DFT results

compound	symmetry	method	remark	formation energy [eV/atom]	lab value
cubic AlMo₄Se₈	F-43m	MACE-MPA-0 (machine-learned potential)	-	-0.64	-
tetragonal Ba₂O₆PbTi	P4mm	MACE-MPA-0 (machine-learned potential)	-	-2.53	-
rhombohedral ordered AlTe₀.₅Se₀.₅	R3m	PBE+D3(BJ)	-	-0.44	-
tetragonal Au₃Sn	I4/mmm	GGA-PBEsol	-	-0.07	-
BaNbMnBi2	I-4m2	GGA-PBEsol	-	-0.11	-
monoclinic Cu₂FeMnO₄	C2/c	PBE+U	-	-1.30	-
hexagonal Co₄GeMg	P-6m2	GGA-PBE	-	0.12	-
Li4TiNi3O8	C2/m	PBE+U	-	-2.01	-
orthorhombic La₂N₅Sc₃	Immm	PET-OMAD-S (machine-learned potential)	-	-1.60	-
SnGeSe4	P-3m1	DFT-LDA	doubtful: it includes the strain energy of another functional's geometry	-0.21	-
monoclinic HfSi₄Ti₂Zr	Pm	GGA-PBEsol	-	-0.87	-
monoclinic AlB₂N₃	Cm	MACE-MPA-0 (machine-learned potential)	-	-1.06	-
hexagonal Nb₂Sc	P6₃/mmc	PW91	-	0.27	-
tetragonal CN₅Nb₃Ru₃	P4mm	GGA-PBEsol	-	-0.32	-
β-N₄Sn₃	P6₃/m	r²SCAN	doubtful: it includes the strain energy of another functional's geometry	0.22	-
t-HfO₂	-	PW91	doubtful: it includes the strain energy of another functional's geometry	-3.49	HfO2 (monoclinic, P21/c): formation enthalpy = -1144.7 kJ/mol, or -3.9547 eV/atom (298 K)